Calculated properties

When V_{O}–N_{O} in cubic yttria in Ia-3, no. 206 (charge +2, spin 1/2, about C1 symmetry, nucleus: Y with 5 O at 2.22 to 2.34 Å and 1 N at 2.39 Å, 2.39 Å from the atom with the most spin) is calculated with HSE06 (remark: the isotropic part lacks core polarization), the isotropic HFCC of ⁸⁹Y is 4.91 MHz and the axial component b of the ⁸⁹Y hyperfine tensor (where A∥ = a + 2b) is -0.65 MHz.